Calculated properties

Crystal, Space group, Functional, Heat of formation [eV per atom]
Ag4 La1 Sr3, "R3̄m, rhombohedral", PET-OMAD-S (machine-learned potential), -0.23